When an ordered monolayer of the phosphonic acid C10H6F17O3P (R-PO(OH)2 → RPO3H* + H*, R = 1H,1H,2H,2H-perfluorodecyl, H* on a surface anion) on pristine α-Al2O3(1-102) (3.08 molecules per nm², 3 per cell) is calculated with BEEF-vdW on rev-vdW-DF2 geometries (remark: this kind of calculation missed its lab check; such changes were mostly too negative; protons moved, so the layer isn't quite the equation's product), the work function change upon coating (vacuum level shift, no band bending) is 0.80 eV. We ran r2SCAN+rVV10 on rev-vdW-DF2 geometries on an ordered monolayer of the alcohol C8H18O (R-OH → RO* + ½ H2, R = octyl) on clean Al(111) (4.84 molecules per nm², 1 per cell) (remark: this kind of calculation missed its lab check; such changes were mostly too negative; a thicker slab binds a little more weakly) and found that its ΔΦ is -2.36 eV.